Relaxed structures from a DFT study of Mg on Ti's site in TiO2 (I41/amd)

They can include metastable forms and reference structures, such as a clean host or a free molecule. Learned potentials proposed many of the starting structures, and made any amorphous part.

A periodic cell (MgO108Ti53, charge -2), relaxed in HSE06:
162
Lattice="-3.7775 7.5551 9.5809 -7.5551 3.7775 -9.5809 -13.2214 -1.8888 4.7904" pbc="T T T"
O -15.132 2.831 -6.401
O -11.375 2.832 -6.371
O -7.555 2.833 -6.277
Ti -13.21 2.831 -5.987
Ti -9.398 2.83 -6.009
Ti -5.72 2.833 -6.011
O -13.242 4.725 -5.565
O -9.46 4.725 -5.565
O -16.989 2.84 -4.01
O -13.226 2.834 -3.999
O -9.454 2.836 -3.984
O -5.65 2.835 -3.982
O -9.432 6.61 -4.015
Ti -17.003 4.721 -3.595
Ti -13.224 4.715 -3.591
Ti -9.448 4.699 -3.599
O -15.114 4.733 -3.173
O -11.336 4.731 -3.184
O -7.551 4.724 -3.175
O -16.961 0.945 -1.581
O -13.206 0.938 -1.609
O -9.436 0.936 -1.613
O -5.662 0.94 -1.61
O -1.891 0.961 -1.619
O -20.776 4.708 -1.619
O -16.999 4.72 -1.616
O -13.227 4.708 -1.62
O -9.439 4.707 -1.62
O -5.664 4.724 -1.613
O -13.226 8.483 -1.623
O -9.441 8.48 -1.623
Ti -15.13 0.944 -1.194
Ti -11.338 0.949 -1.197
Ti -7.559 0.941 -1.205
Ti -3.776 0.937 -1.196
Ti -18.897 4.722 -1.199
Ti -15.114 4.725 -1.197
Ti -11.333 4.741 -1.199
Ti -7.557 4.726 -1.203
Ti -11.333 8.552 -1.173
O -11.333 10.388 -0.907
O -18.871 2.838 -0.771
O -15.096 2.839 -0.773
O -11.326 2.817 -0.785
O -7.548 2.831 -0.78
O -3.773 2.837 -0.779
O -18.887 6.611 -0.78
O -15.108 6.611 -0.778
O -11.333 6.572 -0.813
O -7.557 6.607 -0.779
O -11.333 8.429 0.728
O -15.119 0.948 0.79
O -11.329 0.939 0.779
O -7.56 0.944 0.779
O -3.792 0.951 0.781
O -18.894 4.727 0.779
O -15.121 4.726 0.779
O -11.332 4.703 0.766
O -7.552 4.719 0.776
O -15.128 8.495 0.78
Ti -18.882 2.818 1.194
Ti -15.103 2.835 1.198
Ti -11.331 2.848 1.183
Ti -7.554 2.829 1.194
Ti -3.773 2.829 1.198
Ti -22.678 6.599 1.198
Ti -18.895 6.604 1.199
Ti -15.109 6.615 1.202
Ti -11.333 6.649 1.168
Ti -7.555 6.61 1.198
Ti -15.074 10.389 1.231
Mg -11.335 10.39 1.198
O -16.999 2.843 1.619
O -13.222 2.837 1.605
O -9.441 2.831 1.612
O -5.669 2.836 1.617
O -20.775 6.617 1.618
O -17.005 6.61 1.622
O -13.229 6.6 1.616
O -9.437 6.598 1.617
O -13.295 10.388 1.668
O -11.334 -0.928 3.168
O -7.558 2.836 3.172
O -3.782 2.829 3.175
O -15.113 2.853 3.172
O -11.327 2.854 3.167
O -18.892 6.608 3.177
O -15.116 6.619 3.176
O -11.33 6.63 3.171
O -7.552 6.613 3.176
Ti -13.218 -0.991 3.616
Ti -9.445 -0.951 3.594
Ti -16.999 2.837 3.593
Ti -13.219 2.822 3.594
Ti -9.45 2.836 3.591
Ti -5.67 2.834 3.594
Ti -1.881 2.831 3.593
Ti -20.783 6.621 3.597
Ti -17.001 6.618 3.596
Ti -13.215 6.612 3.594
Ti -9.454 6.617 3.591
Ti -5.67 6.613 3.6
O -13.22 0.987 3.977
O -9.452 0.95 4.011
O -17.002 4.725 4.015
O -13.219 4.744 4.008
O -9.441 4.727 4.01
O -5.668 4.72 4.009
O -20.795 8.497 4.017
O -17.02 8.494 4.02
O -13.238 8.501 4.019
O -9.425 8.497 4.02
O -13.221 -0.871 5.52
O -17.002 2.836 5.57
O -9.443 2.839 5.565
O -5.676 2.833 5.568
O -13.221 2.858 5.556
O -20.764 6.604 5.57
O -16.997 6.607 5.575
O -13.215 6.616 5.571
O -9.45 6.609 5.569
O -5.668 6.607 5.572
Ti -13.222 0.909 5.956
Ti -16.995 4.721 5.993
Ti -13.219 4.714 5.978
Ti -9.437 4.729 5.988
Ti -5.651 4.716 5.994
Ti -20.816 8.5 6.019
Ti -17.015 8.498 6.004
Ti -13.228 8.503 5.987
Ti -9.432 8.512 5.99
O -15.117 0.959 6.406
O -11.328 0.962 6.407
O -18.885 4.719 6.411
O -15.11 4.727 6.408
O -11.331 4.726 6.41
O -7.56 4.728 6.408
O -3.779 4.706 6.379
O -18.869 8.498 6.422
O -15.105 8.496 6.408
O -11.327 8.504 6.41
O -7.555 8.488 6.412
O -22.595 8.5 6.459
O -16.997 4.715 7.967
O -13.22 4.718 7.967
O -9.443 4.722 7.967
Ti -15.107 4.726 8.391
Ti -11.336 4.726 8.384
Ti -7.555 4.731 8.387
O -15.106 2.829 8.798
O -18.873 6.606 8.807
O -15.102 6.603 8.8
O -11.329 6.609 8.801
O -7.541 6.611 8.806
O -15.114 4.716 10.359
O -11.336 4.72 10.358
Ti -18.865 6.615 10.786
Ti -15.113 6.617 10.781
Ti -11.325 6.609 10.79
O -17.001 6.621 11.171
O -13.227 6.604 11.197
O -9.469 6.61 11.212
